| formula | system | functional | remark | transition-state energy relative to the gas-phase reactant [eV] |
|---|---|---|---|---|
| splitting of an acac ligand from adsorbed Ru(acac)3, giving adsorbed Ru(acac)2 and co-adsorbed acac, on the ruthenium (10-15) surface precovered with 5.9 CO per square nanometre | 1.69 nm² cell, acac: acetylacetonate | r²SCAN+rVV10//rev-vdW-DF2 | the same calculation in rev-vdW-DF2 missed its lab check on clean surfaces' barriers; any barrier to entering the layer is left out | -4.77 |
| bond-breaking step CH3CH2I* → CH3CHI* + H* on chlorine-precovered rhodium (111), 6.0 Cl nm⁻² | 1.01 nm² surface supercell | optB88-vdW//rev-vdW-DF2 | the same calculation in rev-vdW-DF2 missed its lab check on clean surfaces' barriers; any barrier to entering the layer is left out | -0.04 |
| H abstraction from CH3CH2OH* to give CH3CHOH* and H* on Mo(110) bearing 1.7 PhEt per nm² | 1.75 nm² cell, PhEt: ethylbenzene | optB88-vdW//rev-vdW-DF2 | the same calculation in rev-vdW-DF2 missed its lab check on clean surfaces' barriers; the search may have missed a lower arrangement of the layer; any barrier to entering the layer is left out | -0.05 |
| breakdown of IrH(PF3)4* into IrH(PF3)3* and PF3* on an Ir(111) surface carrying a preadsorbed O layer of 5.0 atoms per nm² | 1.61 nm² surface supercell | r²SCAN+rVV10//rev-vdW-DF2 | the same calculation in rev-vdW-DF2 missed its lab check on clean surfaces' barriers; any barrier to entering the layer is left out; the saddle is mainly another motion than the bond's breaking | -0.45 |